DFT results

## Cu5MoNb6 (space group Immm, #71)
DFT-PBEsol results
density of states N(E) averaged over approximately EF ± 0.4 eV: 0.792 states/eV per atom

## AuCaIn4IrSr (space group P1, #1), (001) biaxial strain, ε = -1%
DFT-HSE06 results
density of states N(E) averaged over approximately EF ± 0.4 eV: 0.376 states/eV per atom

## InSnCu2 (space group P-3m1), P-3m1 order with 75% unlike pairs
r²SCAN+SOC results
density of states N(E) averaged over approximately EF ± 0.4 eV: 0.327 states/eV per atom

## Co4MnTe6 (space group R-3, #148), (0001) biaxial strain, ε = -1%
DFT-PBEsol results
remark: not the ground state
density of states N(E) averaged over approximately EF ± 0.4 eV: 0.819 states/eV per atom
degree of spin polarisation around EF: -10.59 %
maximum local spin moment: 2.752 Bohr magnetons
ΔE vs. the undeformed cell: 1.723 meV per atom
average in-plane stress (σxx + σyy)/2 (tensile > 0): -1.505 GPa

## Li7Mn5O12 (space group P2/m, #10), (100) biaxial strain, ε = -2%
OFR2 results
density of states N(E) averaged over approximately EF ± 0.4 eV: 0.224 states/eV per atom
degree of spin polarisation around EF: -99.59 %
maximum local spin moment: 2.308 Bohr magnetons

## Ru7V6 (space group R-3m, #166), uniaxial strain ∥ [0001]: +1.5%, transverse dimensions constant
DFT-r2SCAN results
density of states N(E) averaged over approximately EF ± 0.4 eV: 1.047 states/eV per atom
ΔE vs. the undeformed cell: 3.699 meV per atom
uniaxial tensile stress (negative in compression): 6.299 GPa

## CuSn3O4 (space group P4mm), +1% biaxial strain in the (001) plane
r²SCAN+rVV10 results
density of states N(E) averaged over approximately EF ± 0.4 eV: 0.202 states/eV per atom
ΔE vs. the undeformed cell: 2.054 meV per atom
average in-plane stress (σxx + σyy)/2 (tensile > 0): 2.132 GPa

## Mg2Se5Te (space group C2/c, #15)
DFT-r2SCAN results
density of states N(E) averaged over approximately EF ± 0.4 eV: 0.182 states/eV per atom

## Al2CoNb (space group I4/mmm, #139), alternating spin-up and spin-down (001) planes
DFT-PBEsol results
density of states N(E) averaged over approximately EF ± 0.4 eV: 1.103 states/eV per atom
maximum local spin moment: 0.681 Bohr magnetons
energy relative to the ferromagnetically initialized state: 6.42 meV per Co atom

## As3Ga3In2N3Sb (space group P31m, #157)
DFT (LDA) results
density of states N(E) averaged over approximately EF ± 0.4 eV: 0.284 states/eV per atom

## C4CrHfZr2 (space group P1, #1), P1 ordered phase
DFT-HSE06 results
density of states N(E) averaged over approximately EF ± 0.4 eV: 0.187 states/eV per atom
degree of spin polarisation around EF: 46.57 %
maximum local spin moment: 2.520 Bohr magnetons

## Ru7W6 (space group R-3m, #166)
DFT-PBEsol results
density of states N(E) averaged over approximately EF ± 0.4 eV: 1.000 states/eV per atom
arithmetic mean of the Voigt and Reuss shear moduli: 43.02 GPa
E_VRH: 123.7 GPa
second-order elastic constant C11: 409.5 GPa
second-order elastic constant C12: 353.3 GPa
second-order elastic constant C13: 218.6 GPa

## S6Se4VW4 (space group P3m1, #156)
rVV10 results
density of states N(E) averaged over approximately EF ± 0.4 eV: 0.506 states/eV per atom
degree of spin polarisation around EF: 2.91 %
maximum local spin moment: 0.645 Bohr magnetons

## Ba2CoO6P (space group Fm-3m, #225), alternating spin-up and spin-down (111) planes
TASK results
density of states N(E) averaged over approximately EF ± 0.4 eV: 0.321 states/eV per atom
maximum local spin moment: 2.958 Bohr magnetons

## BiIn2S4 (space group Imma, #74)
DFT-r2SCAN results
remark: doubtful: the average over energy may be far from the value at the Fermi level itself, and can even change the other way
density of states N(E) averaged over approximately EF ± 0.4 eV: 0.255 states/eV per atom

## CrFeTa2 (space group Fm-3m, #225)
DFT (LDA) results
density of states N(E) averaged over approximately EF ± 0.4 eV: 0.712 states/eV per atom

## CoNi2RuSi8 (space group R-3m, #166)
DFT-r2SCAN results
density of states N(E) averaged over approximately EF ± 0.4 eV: 0.247 states/eV per atom

## Ge4Hf3 (space group Cmcm, #63)
DFT-r2SCAN results
density of states N(E) averaged over approximately EF ± 0.4 eV: 0.350 states/eV per atom

## IrC4N2H4Br2 (space group Cmmm, #65)
r²SCAN+rVV10 results
remark: doubtful: a missing or small moment may come from starting with too little spin, or none
density of states N(E) averaged over approximately EF ± 0.4 eV: 0.233 states/eV per atom

## Ag8Al3Ga3 (space group Pm, #6), Pm site ordering, fraction of unlike pairs = 67%
HSE12s results
density of states N(E) averaged over approximately EF ± 0.4 eV: 0.247 states/eV per atom

## La4PtS2Se (space group Cmmm, #65)
DFT-HSE06 results
density of states N(E) averaged over approximately EF ± 0.4 eV: 0.504 states/eV per atom

## Ge6HfPd6 (space group P6/mmm, #191)
DFT-r2SCAN results
density of states N(E) averaged over approximately EF ± 0.4 eV: 0.465 states/eV per atom

## Au4Ta7V (space group I4mm, #107)
DFT-PBEsol results
density of states N(E) averaged over approximately EF ± 0.4 eV: 0.731 states/eV per atom

## Al2AsSb (space group P-6m2, #187)
BEEF-vdW results
density of states N(E) averaged over approximately EF ± 0.4 eV: 0.352 states/eV per atom

## Ag3AlS4 (space group Amm2, #38)
HSE12s results
density of states N(E) averaged over approximately EF ± 0.4 eV: 0.434 states/eV per atom

## Ir3Ru3Ti2 (space group P-3m1, #164)
DFT-PBEsol results
density of states N(E) averaged over approximately EF ± 0.4 eV: 1.018 states/eV per atom
arithmetic mean of the Voigt and Reuss shear moduli: 120.3 GPa
E_VRH: 316.8 GPa
second-order elastic constant C11: 463.1 GPa
second-order elastic constant C12: 229.3 GPa
second-order elastic constant C13: 188.2 GPa

## N3Ta2W (space group P3, #143), -4.5% equibiaxial strain in (0001), other strain components zero
DFT-PBEsol results
density of states N(E) averaged over approximately EF ± 0.4 eV: 0.376 states/eV per atom
ΔE vs. the undeformed cell: 121.0 meV per atom
average in-plane stress (σxx + σyy)/2 (tensile > 0): -42.46 GPa

## SnMo3S2Se6 (space group P3m1)
HSE06+D3(BJ) results
density of states N(E) averaged over approximately EF ± 0.4 eV: 0.136 states/eV per atom

## AuInNi2 (space group P42/mmc, #131)
MGGAC results
density of states N(E) averaged over approximately EF ± 0.4 eV: 0.596 states/eV per atom

## CMn2N2O2 (space group C2/m, #12)
mTASK results
density of states N(E) averaged over approximately EF ± 0.4 eV: 0.310 states/eV per atom
maximum local spin moment: 3.848 Bohr magnetons

## TaNb2Ni2Al7 (space group Cm), +3% uniaxial strain along [010], other dimensions held
DFT-PBEsol results
density of states N(E) averaged over approximately EF ± 0.4 eV: 0.646 states/eV per atom
ΔE vs. the undeformed cell: 11.49 meV per atom
uniaxial tensile stress (negative in compression): 8.022 GPa

## Hf4S4Se6W (space group P3m1, #156)
vdW-DF-cx results
remark: doubtful: the average over energy may be far from the value at the Fermi level itself, and can even change the other way
density of states N(E) averaged over approximately EF ± 0.4 eV: 0.224 states/eV per atom